Fe3MnO12Y4 in Pc, no. 7 by hybrid DFT (HSE06) → calculated energy gap 2.65 eV